Calculated properties

Crystal; Symmetry; System; observed; Method; Remark; IP [eV]
GaAlN2; -; (11-20) film, about 8 Å thick, with B for the outermost Ga; -; LDA; -; 5.4
CsCl-type cesium iodide (110); -; 9.6 Å thick film; CsI (Pm-3m): ionisation energy = 6.45 eV (photoelectric threshold); HSE06; -; 5.6
rhombohedral Al2SeS; No. 160; nanosheet, number of layers: 2; -; PBE+D3(BJ); doubtful; 5.7
rhombohedral CuCoHf2Ge2 (11-20); No. 160; 4.1 Å thick film; -; r²SCAN; -; 4.1